Computed values

orthorhombic nickel germanide in Pnma, (100) slab, 10.8 Å thick layer by GGA-PBE -> mean density of states in a window of roughly ±0.2 eV centred on EF 0.463 states/eV per atom
SnGe in P6_3/mmc by PBE+D3 -> mean density of states in a window of roughly ±0.2 eV centred on EF 0.497 states/eV per atom
WGeSi in I4mm by optB88-vdW -> mean density of states in a window of roughly ±0.2 eV centred on EF 0.180 states/eV per atom, avg. Fermi velocity vF 4.564 10⁵ m/s, Hill-averaged shear modulus GH 146.1 GPa, E_Hill 347.4 GPa, elastic stiffness c11 346.2 GPa, elastic stiffness c12 117.8 GPa
ZrPtGe2 in Pmn2_1 by vdW-DF-cx -> mean density of states in a window of roughly ±0.2 eV centred on EF 0.410 states/eV per atom
Fe4Co in C2/m by GGA-PBEsol (remark: doubtful) -> mean density of states in a window of roughly ±0.2 eV centred on EF 1.588 states/eV per atom
hcp Co in P63/mmc, (0001) surface, 10.1 Å film by LDA (VWN) -> mean density of states in a window of roughly ±0.2 eV centred on EF 1.021 states/eV per atom, spin polarisation of the electronic states near the Fermi level -68.05 %, largest single-site spin moment (m_max) 1.750 Bohr magnetons
lacunar spinel V4GaS8 in F-43m, (001) slab, 9.7 Å thick layer by r²SCAN (remark: doubtful) -> mean density of states in a window of roughly ±0.2 eV centred on EF 0.247 states/eV per atom, spin polarisation of the electronic states near the Fermi level -52.26 %
Fe2CoAu in Pmmm, (110) slab, 4.3 Å thick layer by LDA -> mean density of states in a window of roughly ±0.2 eV centred on EF 1.163 states/eV per atom, largest single-site spin moment (m_max) 2.777 Bohr magnetons
VCr3B3C in Amm2 by GGA-PBEsol -> mean density of states in a window of roughly ±0.2 eV centred on EF 0.656 states/eV per atom
NbMo, (010)-oriented slab, ~9 Å thick ({110} of the parent cubic lattice) by RPBE -> mean density of states in a window of roughly ±0.2 eV centred on EF 0.958 states/eV per atom
NaMnP in P4/nmm, (100) slab, 7.4 Å thick layer by GGA-PBEsol -> mean density of states in a window of roughly ±0.2 eV centred on EF 0.645 states/eV per atom, spin polarisation of the electronic states near the Fermi level -58.00 %, largest single-site spin moment (m_max) 2.499 Bohr magnetons
CoCuAl2 in P4/mmm, (110) slab, 4.0 Å thick layer by GGA-PBEsol -> mean density of states in a window of roughly ±0.2 eV centred on EF 0.687 states/eV per atom, spin polarisation of the electronic states near the Fermi level -30.50 %, largest single-site spin moment (m_max) 0.561 Bohr magnetons
NbW3Ti2C6 in C2/m, (010) slab, 13.8 Å thick layer by GGA-PBEsol -> mean density of states in a window of roughly ±0.2 eV centred on EF 0.413 states/eV per atom
vanadium diselenide in P-3m1, 2D sheet, 3-layer by LDA (remark: not the ground state) -> mean density of states in a window of roughly ±0.2 eV centred on EF 0.764 states/eV per atom, largest single-site spin moment (m_max) 0.000 Bohr magnetons
PdPTe in Cm by GGA-PBEsol -> mean density of states in a window of roughly ±0.2 eV centred on EF 0.423 states/eV per atom, avg. Fermi velocity vF 7.615 10⁵ m/s
L21 Co2CrSi, (110) slab, 8.0 Å thick layer by GGA-PBE -> mean density of states in a window of roughly ±0.2 eV centred on EF 0.969 states/eV per atom, spin polarisation of the electronic states near the Fermi level 60.66 %, largest single-site spin moment (m_max) 2.519 Bohr magnetons